TM run on monoclinic Mg5NiO6 [C2/m], neutral H interstitial, 36-atom simulation cell finished: net spin magnetisation per cell = 5 Bohr magnetons, maximum site-projected spin moment = 1.598 Bohr magnetons
GGA-PBEsol run on monoclinic InAlPSb [Cm], neutral P-site vacancy (site 2 of 4), 32-atom simulation cell (remark: doubtful) finished: net spin magnetisation per cell = 0.444 Bohr magnetons, maximum site-projected spin moment = 0.076 Bohr magnetons
BEEF-vdW run on BaPbHf2O6 [Amm2], Sb substituting for Pb, 1 in 4 finished: net spin magnetisation per cell = 1.001 Bohr magnetons, maximum site-projected spin moment = 0.329 Bohr magnetons
GGA-PBEsol run on cubic Ba2ZrGeO6 [Fm-3m], Ge-site Ga, 1/4 substitution (remark: doubtful) finished: net spin magnetisation per cell = 0.283 Bohr magnetons, maximum site-projected spin moment = 0.024 Bohr magnetons